Simulation summary

crystal	system	method	remark	lowest-formation-energy charge state with the Fermi level at the valence band edge of 4H-SiC [e]	stable charge state at the CBM of 4H-SiC [e]
a C dangling bond (backed by three Si) near the interface of SiO2 on the polar faces of 4H-SiC (model 2)	0.9 Å into the 4H-SiC from interface 2, the C face, (000-1), of 4H-SiC against SiO2	r²SCAN	one site in one model; shallow levels aren't counted	0.00	-1